Crystal  Symmetry  Case  Theory  Mean density of states in a window of roughly ±0.2 eV centred on E_F [states/eV per atom]
YSi2  -  (10-11) film, about 8 Å thick, with Sn for the outermost Si  HSE06  0.369
LaNiGe₂ (001) surface  Cmcm  4.2 Å thick film  PBEsol  0.935